First-principles data

* selenium–xenon neutral-atom pair in isolation, lowest electronic state found, classical scattering by the repulsive part of the potential, Xe striking Se at rest, by laboratory energy: scalar-relativistic r²SCAN (remark: not checked against measurements) stopping cross section due to elastic nuclear collisions at 266 eV 668 eV Å², stopping cross section due to elastic nuclear collisions at 799 eV 1230 eV Å², stopping cross section due to elastic nuclear collisions at 2663 eV 2230 eV Å², stopping cross section due to elastic nuclear collisions at 7988 eV 3490 eV Å²
* gallium–platinum neutral-atom pair in isolation, lowest electronic state found, classical scattering by the repulsive part of the potential, Pt striking Ga at rest, by laboratory energy: scalar-relativistic r²SCAN (remark: not checked against measurements) stopping cross section due to elastic nuclear collisions at 380 eV 675 eV Å², stopping cross section due to elastic nuclear collisions at 1139 eV 1320 eV Å², stopping cross section due to elastic nuclear collisions at 3798 eV 2500 eV Å², stopping cross section due to elastic nuclear collisions at 11394 eV 4210 eV Å²
* neon–phosphorus neutral-atom pair in isolation, lowest electronic state found, classical scattering by the repulsive part of the potential, Ne striking P at rest, by laboratory energy: scalar-relativistic r²SCAN (remark: not checked against measurements) stopping cross section due to elastic nuclear collisions at 165 eV 174 eV Å², stopping cross section due to elastic nuclear collisions at 495 eV 305 eV Å², stopping cross section due to elastic nuclear collisions at 1652 eV 431 eV Å², stopping cross section due to elastic nuclear collisions at 4955 eV 514 eV Å²
* sodium–tellurium neutral-atom pair in isolation, lowest electronic state found, classical scattering by the repulsive part of the potential, Na striking Te at rest, by laboratory energy: scalar-relativistic r²SCAN (remark: not checked against measurements; the basis may hold a barely bound electron too tightly) stopping cross section due to elastic nuclear collisions at 3541 eV 471 eV Å²
* chlorine–palladium neutral-atom pair in isolation, lowest electronic state found, classical scattering by the repulsive part of the potential, Cl striking Pd at rest, by laboratory energy: scalar-relativistic r²SCAN (remark: not checked against measurements) stopping cross section due to elastic nuclear collisions at 133 eV 186 eV Å², stopping cross section due to elastic nuclear collisions at 400 eV 353 eV Å², stopping cross section due to elastic nuclear collisions at 1333 eV 633 eV Å², stopping cross section due to elastic nuclear collisions at 3999 eV 925 eV Å²
* cadmium–antimony neutral-atom pair in isolation, lowest electronic state found, classical scattering by the repulsive part of the potential, Cd striking Sb at rest, by laboratory energy: scalar-relativistic r²SCAN (remark: not checked against measurements) stopping cross section due to elastic nuclear collisions at 192 eV 522 eV Å², stopping cross section due to elastic nuclear collisions at 577 eV 1030 eV Å², stopping cross section due to elastic nuclear collisions at 1923 eV 1940 eV Å², stopping cross section due to elastic nuclear collisions at 5770 eV 3160 eV Å²
* an isolated pair of neutral F and Ir atoms, lowest electronic state found, classical scattering by the repulsive part of the potential, F striking Ir at rest, by laboratory energy: scalar-relativistic r²SCAN (remark: not checked against measurements) stopping cross section due to elastic nuclear collisions at 110 eV 54.1 eV Å², stopping cross section due to elastic nuclear collisions at 330 eV 101 eV Å², stopping cross section due to elastic nuclear collisions at 1099 eV 180 eV Å², stopping cross section due to elastic nuclear collisions at 3297 eV 268 eV Å²
* chromium–indium neutral-atom pair in isolation, lowest electronic state found, classical scattering by the repulsive part of the potential, Cr striking In at rest, by laboratory energy: scalar-relativistic r²SCAN (remark: not checked against measurements) stopping cross section due to elastic nuclear collisions at 145 eV 280 eV Å², stopping cross section due to elastic nuclear collisions at 436 eV 502 eV Å², stopping cross section due to elastic nuclear collisions at 1453 eV 886 eV Å², stopping cross section due to elastic nuclear collisions at 4359 eV 1400 eV Å²
* barium–tungsten neutral-atom pair in isolation, lowest electronic state found, classical scattering by the repulsive part of the potential, W striking Ba at rest, by laboratory energy: scalar-relativistic r²SCAN (remark: not checked against measurements) stopping cross section due to elastic nuclear collisions at 234 eV 657 eV Å², stopping cross section due to elastic nuclear collisions at 702 eV 1290 eV Å², stopping cross section due to elastic nuclear collisions at 2339 eV 2490 eV Å², stopping cross section due to elastic nuclear collisions at 7016 eV 4200 eV Å²
* beryllium–palladium neutral-atom pair in isolation, lowest electronic state found, classical scattering by the repulsive part of the potential, Be striking Pd at rest, by laboratory energy: scalar-relativistic r²SCAN (remark: not checked against measurements) stopping cross section due to elastic nuclear collisions at 108 eV 34.2 eV Å², stopping cross section due to elastic nuclear collisions at 325 eV 57.2 eV Å², stopping cross section due to elastic nuclear collisions at 1085 eV 85.0 eV Å², stopping cross section due to elastic nuclear collisions at 3254 eV 108 eV Å²
* potassium–lanthanum neutral-atom pair in isolation, lowest electronic state found, classical scattering by the repulsive part of the potential, K striking La at rest, by laboratory energy: scalar-relativistic r²SCAN (remark: not checked against measurements) stopping cross section due to elastic nuclear collisions at 128 eV 217 eV Å², stopping cross section due to elastic nuclear collisions at 384 eV 383 eV Å², stopping cross section due to elastic nuclear collisions at 1281 eV 635 eV Å², stopping cross section due to elastic nuclear collisions at 3844 eV 952 eV Å²
* copper–lanthanum neutral-atom pair in isolation, lowest electronic state found, classical scattering by the repulsive part of the potential, La striking Cu at rest, by laboratory energy: scalar-relativistic r²SCAN (remark: not checked against measurements) stopping cross section due to elastic nuclear collisions at 319 eV 583 eV Å², stopping cross section due to elastic nuclear collisions at 956 eV 1130 eV Å², stopping cross section due to elastic nuclear collisions at 3186 eV 2170 eV Å², stopping cross section due to elastic nuclear collisions at 9558 eV 3480 eV Å²
* gallium–selenium neutral-atom pair in isolation, lowest electronic state found, classical scattering by the repulsive part of the potential, Se striking Ga at rest, by laboratory energy: scalar-relativistic r²SCAN (remark: not checked against measurements) stopping cross section due to elastic nuclear collisions at 213 eV 401 eV Å², stopping cross section due to elastic nuclear collisions at 640 eV 758 eV Å², stopping cross section due to elastic nuclear collisions at 2133 eV 1430 eV Å², stopping cross section due to elastic nuclear collisions at 6398 eV 2210 eV Å²
* antimony–iridium neutral-atom pair in isolation, lowest electronic state found, classical scattering by the repulsive part of the potential, Sb striking Ir at rest, by laboratory energy: scalar-relativistic r²SCAN (remark: not checked against measurements) stopping cross section due to elastic nuclear collisions at 163 eV 438 eV Å², stopping cross section due to elastic nuclear collisions at 490 eV 872 eV Å², stopping cross section due to elastic nuclear collisions at 1633 eV 1680 eV Å², stopping cross section due to elastic nuclear collisions at 4900 eV 2840 eV Å²
* an isolated pair of neutral He and Ta atoms, lowest electronic state found, classical scattering by the repulsive part of the potential, Ta striking He at rest, by laboratory energy: scalar-relativistic r²SCAN (remark: not checked against measurements) stopping cross section due to elastic nuclear collisions at 4621 eV 338 eV Å², stopping cross section due to elastic nuclear collisions at 13862 eV 526 eV Å², stopping cross section due to elastic nuclear collisions at 46208 eV 753 eV Å², stopping cross section due to elastic nuclear collisions at 138623 eV 910 eV Å²
* phosphorus–palladium neutral-atom pair in isolation, lowest electronic state found, classical scattering by the repulsive part of the potential, P striking Pd at rest, by laboratory energy: scalar-relativistic r²SCAN (remark: not checked against measurements) stopping cross section due to elastic nuclear collisions at 129 eV 162 eV Å², stopping cross section due to elastic nuclear collisions at 387 eV 311 eV Å², stopping cross section due to elastic nuclear collisions at 1291 eV 537 eV Å², stopping cross section due to elastic nuclear collisions at 3873 eV 778 eV Å²
* scandium–osmium neutral-atom pair in isolation, lowest electronic state found, classical scattering by the repulsive part of the potential, Sc striking Os at rest, by laboratory energy: scalar-relativistic r²SCAN (remark: not checked against measurements) stopping cross section due to elastic nuclear collisions at 124 eV 151 eV Å², stopping cross section due to elastic nuclear collisions at 371 eV 299 eV Å², stopping cross section due to elastic nuclear collisions at 1236 eV 573 eV Å², stopping cross section due to elastic nuclear collisions at 3709 eV 916 eV Å²
* barium–gold neutral-atom pair in isolation, lowest electronic state found, classical scattering by the repulsive part of the potential, Ba striking Au at rest, by laboratory energy: scalar-relativistic r²SCAN (remark: not checked against measurements) stopping cross section due to elastic nuclear collisions at 170 eV 477 eV Å², stopping cross section due to elastic nuclear collisions at 509 eV 957 eV Å², stopping cross section due to elastic nuclear collisions at 1697 eV 1890 eV Å², stopping cross section due to elastic nuclear collisions at 5092 eV 3190 eV Å²
* molybdenum–lutetium neutral-atom pair in isolation, lowest electronic state found, classical scattering by the repulsive part of the potential, Lu striking Mo at rest, by laboratory energy: scalar-relativistic r²SCAN (remark: not checked against measurements) stopping cross section due to elastic nuclear collisions at 282 eV 605 eV Å², stopping cross section due to elastic nuclear collisions at 847 eV 1210 eV Å², stopping cross section due to elastic nuclear collisions at 2824 eV 2390 eV Å², stopping cross section due to elastic nuclear collisions at 8471 eV 4030 eV Å²
* beryllium–sulfur neutral-atom pair in isolation, lowest electronic state found, classical scattering by the repulsive part of the potential, Be striking S at rest, by laboratory energy: scalar-relativistic r²SCAN (remark: not checked against measurements) stopping cross section due to elastic nuclear collisions at 128 eV 73.4 eV Å², stopping cross section due to elastic nuclear collisions at 384 eV 104 eV Å², stopping cross section due to elastic nuclear collisions at 1281 eV 137 eV Å², stopping cross section due to elastic nuclear collisions at 3843 eV 136 eV Å²
* yttrium–bismuth neutral-atom pair in isolation, lowest electronic state found, classical scattering by the repulsive part of the potential, Y striking Bi at rest, by laboratory energy: scalar-relativistic r²SCAN (remark: not checked against measurements) stopping cross section due to elastic nuclear collisions at 143 eV 356 eV Å², stopping cross section due to elastic nuclear collisions at 428 eV 667 eV Å², stopping cross section due to elastic nuclear collisions at 1425 eV 1250 eV Å², stopping cross section due to elastic nuclear collisions at 4276 eV 2050 eV Å²
* an isolated pair of neutral Ni and Br atoms, lowest electronic state found, classical scattering by the repulsive part of the potential, Br striking Ni at rest, by laboratory energy: scalar-relativistic r²SCAN (remark: not checked against measurements) stopping cross section due to elastic nuclear collisions at 236 eV 417 eV Å², stopping cross section due to elastic nuclear collisions at 708 eV 803 eV Å², stopping cross section due to elastic nuclear collisions at 2361 eV 1500 eV Å², stopping cross section due to elastic nuclear collisions at 7084 eV 2290 eV Å²
* beryllium–manganese neutral-atom pair in isolation, lowest electronic state found, classical scattering by the repulsive part of the potential, Mn striking Be at rest, by laboratory energy: scalar-relativistic r²SCAN (remark: not checked against measurements) stopping cross section due to elastic nuclear collisions at 710 eV 287 eV Å², stopping cross section due to elastic nuclear collisions at 2129 eV 458 eV Å², stopping cross section due to elastic nuclear collisions at 7096 eV 629 eV Å², stopping cross section due to elastic nuclear collisions at 21288 eV 737 eV Å²
* niobium–tungsten neutral-atom pair in isolation, lowest electronic state found, classical scattering by the repulsive part of the potential, W striking Nb at rest, by laboratory energy: scalar-relativistic r²SCAN (remark: not checked against measurements) stopping cross section due to elastic nuclear collisions at 298 eV 618 eV Å², stopping cross section due to elastic nuclear collisions at 894 eV 1270 eV Å², stopping cross section due to elastic nuclear collisions at 2979 eV 2510 eV Å², stopping cross section due to elastic nuclear collisions at 8936 eV 4220 eV Å²